Simulation summary

[scalar-relativistic r²SCAN] Fe + Co system (two neutral atoms in free space), lowest state found, V(r)/(Z_1Z_2e²/4πε_0r) (remark: not checked against measurements; r2SCAN's free Co atom has a configuration that isn't the lowest in CCSD(T)): screening function (0.8 Å apart) = 0.0141, screening function (0.9 Å apart) = 0.00919, screening function (1 Å apart) = 0.00583, screening function (1.1 Å apart) = 0.00364, screening function (1.2 Å apart) = 0.00228, screening function (1.3 Å apart) = 0.00140
[scalar-relativistic r²SCAN] Fe + Lu system (two neutral atoms in free space), lowest state found, V(r)/(Z_1Z_2e²/4πε_0r) (remark: not checked against measurements): screening function (1.3 Å apart) = 0.00107, screening function (1.4 Å apart) = 0.000616, screening function (1.5 Å apart) = 0.000331, screening function (1.6 Å apart) = 0.000162, screening function (1.8 Å apart) = -4.24e-05, screening function (2 Å apart) = -0.000104
[scalar-relativistic r²SCAN] Zr + Te system (two neutral atoms in free space), lowest state found, V(r)/(Z_1Z_2e²/4πε_0r) (remark: not checked against measurements; r2SCAN's free Zr atom has a configuration that isn't the lowest in CCSD(T)): screening function (1.8 Å apart) = 0.000509, screening function (2 Å apart) = 5.19e-05, screening function (2.2 Å apart) = -0.000201, screening function (2.4 Å apart) = -0.000324
[scalar-relativistic r²SCAN] N + Br system (two neutral atoms in free space), lowest state found, V(r)/(Z_1Z_2e²/4πε_0r) (remark: not checked against measurements): screening function (0.9 Å apart) = 0.0171, screening function (1 Å apart) = 0.0108, screening function (1.1 Å apart) = 0.00641, screening function (1.2 Å apart) = 0.00348, screening function (1.3 Å apart) = 0.00154, screening function (1.4 Å apart) = 0.000290
[scalar-relativistic r²SCAN] Ne + Te system (two neutral atoms in free space), lowest state found, V(r)/(Z_1Z_2e²/4πε_0r) (remark: not checked against measurements): screening function (1.1 Å apart) = 0.00816, screening function (1.2 Å apart) = 0.00562, screening function (1.3 Å apart) = 0.00391, screening function (1.4 Å apart) = 0.00276, screening function (1.5 Å apart) = 0.00198, screening function (1.6 Å apart) = 0.00146
[scalar-relativistic r²SCAN] Mo + Rh system (two neutral atoms in free space), lowest state found, V(r)/(Z_1Z_2e²/4πε_0r) (remark: not checked against measurements): screening function (0.3 Å apart) = 0.123, screening function (0.35 Å apart) = 0.0981, screening function (0.4 Å apart) = 0.0781, screening function (0.45 Å apart) = 0.0619, screening function (0.5 Å apart) = 0.0500, screening function (0.6 Å apart) = 0.0342
[scalar-relativistic r²SCAN] Al + As system (two neutral atoms in free space), lowest state found, V(r)/(Z_1Z_2e²/4πε_0r) (remark: not checked against measurements): screening function (0.5 Å apart) = 0.0698, screening function (0.6 Å apart) = 0.0486, screening function (0.7 Å apart) = 0.0326, screening function (0.8 Å apart) = 0.0221, screening function (0.9 Å apart) = 0.0154, screening function (1 Å apart) = 0.0111
[scalar-relativistic r²SCAN] an isolated pair of neutral Ca and Bi atoms, lowest electronic state found, the interaction energy over the bare nuclei's repulsion (remark: not checked against measurements): screening function (0.3 Å apart) = 0.119, screening function (0.35 Å apart) = 0.0932, screening function (0.4 Å apart) = 0.0736, screening function (0.45 Å apart) = 0.0588, screening function (0.5 Å apart) = 0.0478, screening function (0.6 Å apart) = 0.0327
[scalar-relativistic r²SCAN] In + Sb system (two neutral atoms in free space), lowest state found, V(r)/(Z_1Z_2e²/4πε_0r) (remark: not checked against measurements): screening function (0.8 Å apart) = 0.0157, screening function (0.9 Å apart) = 0.0113, screening function (1 Å apart) = 0.00801, screening function (1.1 Å apart) = 0.00559, screening function (1.2 Å apart) = 0.00388, screening function (1.3 Å apart) = 0.00271
[scalar-relativistic r²SCAN] He + Al system (two neutral atoms in free space), lowest state found, V(r)/(Z_1Z_2e²/4πε_0r) (remark: not checked against measurements): screening function (0.05 Å apart) = 0.727, screening function (0.07 Å apart) = 0.655, screening function (0.1 Å apart) = 0.565, screening function (0.125 Å apart) = 0.500, screening function (0.15 Å apart) = 0.443, screening function (0.2 Å apart) = 0.352
[scalar-relativistic r²SCAN] Y + Bi system (two neutral atoms in free space), lowest state found, V(r)/(Z_1Z_2e²/4πε_0r) (remark: not checked against measurements; lacks spin-orbit coupling, which matters here): screening function (1.8 Å apart) = 0.000525, screening function (2 Å apart) = 0.000216, screening function (2.2 Å apart) = 3.28e-05, screening function (2.4 Å apart) = -6.75e-05, screening function (2.6 Å apart) = -0.000111
[scalar-relativistic r²SCAN] P + La system (two neutral atoms in free space), lowest state found, V(r)/(Z_1Z_2e²/4πε_0r) (remark: not checked against measurements): screening function (0.25 Å apart) = 0.178, screening function (0.3 Å apart) = 0.142, screening function (0.35 Å apart) = 0.112, screening function (0.4 Å apart) = 0.0891, screening function (0.45 Å apart) = 0.0726, screening function (0.5 Å apart) = 0.0603
[scalar-relativistic r²SCAN] F + Lu system (two neutral atoms in free space), lowest state found, V(r)/(Z_1Z_2e²/4πε_0r) (remark: not checked against measurements): screening function (1.1 Å apart) = 0.00365, screening function (1.2 Å apart) = 0.00210, screening function (1.3 Å apart) = 0.000948, screening function (1.4 Å apart) = 0.000103, screening function (1.5 Å apart) = -0.000504, screening function (1.6 Å apart) = -0.000929
[scalar-relativistic r²SCAN] an isolated pair of neutral Ne and Na atoms, lowest electronic state found, the interaction energy over the bare nuclei's repulsion (remark: not checked against measurements): screening function (1.4 Å apart) = 0.00442, screening function (1.5 Å apart) = 0.00295, screening function (1.6 Å apart) = 0.00197, screening function (1.8 Å apart) = 0.000921, screening function (2 Å apart) = 0.000473, screening function (2.2 Å apart) = 0.000280
[scalar-relativistic r²SCAN] Al + Sb system (two neutral atoms in free space), lowest state found, V(r)/(Z_1Z_2e²/4πε_0r) (remark: not checked against measurements): screening function (0.2 Å apart) = 0.244, screening function (0.25 Å apart) = 0.188, screening function (0.3 Å apart) = 0.150, screening function (0.35 Å apart) = 0.122, screening function (0.45 Å apart) = 0.0800, screening function (0.5 Å apart) = 0.0657
[scalar-relativistic r²SCAN] an isolated pair of neutral He and Au atoms, lowest electronic state found, the interaction energy over the bare nuclei's repulsion (remark: not checked against measurements): screening function (0.8 Å apart) = 0.0182, screening function (0.9 Å apart) = 0.0125, screening function (1 Å apart) = 0.00857, screening function (1.1 Å apart) = 0.00583, screening function (1.2 Å apart) = 0.00397, screening function (1.3 Å apart) = 0.00273